r2SCAN predicts that an In atom (bonded to 6 O; 3.62 Å from the defect) at an O vacancy holding one H (charge +1; as H on metal; the missing O was bonded to 2 Ga and 1 Zn; nearest metals Ga at 1.8 Å, Zn at 2.0 Å, Ga at 2.8 Å, Zn at 3.2 Å and In at 3.3 Å) in amorphous-phase InGaZnO<sub>4</sub> (remark: not checked against measurements; a learned potential made the glass; without the cell's charged background, about 0.2 eV higher per unit of positive charge; with the core hole its sign may differ) has an In 1s binding energy shift without final-state effects, relative to the In average in the defect-free film of 0.05 eV and an initial-state In 1s core-level binding energy shift relative to the same atom in the defect-free structure of 0.03 eV.